DFT results

tetragonal YNiRu₂B (space group No. 123) / r2SCAN / formation energy from the elements -0.37 eV/atom